Calculated properties

AgCu2Al2 (P4/mbm), (100) surface, 10.7 Å film
functional: OFR2
remark: doubtful: it includes the strain energy of another functional's geometry
surface energy: 1.19 J m⁻²

PdAl3 (Pnma), (100) surface, 16.8 Å film
functional: BEEF-vdW
remark: doubtful: it includes the strain energy of another functional's geometry
surface energy: 1.50 J m⁻²

Sc3Te4 (C2/m), (001) surface, 18.8 Å film
functional: r2SCAN+D3(BJ)-ATM
remark: doubtful: it includes the strain energy of another functional's geometry
surface energy: 1.09 J m⁻²

(101)-oriented tetragonal Tb2BiO2 surface (I4/mmm, No. 139), 3.7-Å-thick slab
functional: SevenNet-0 (machine-learned potential)
surface energy: 0.69 J m⁻²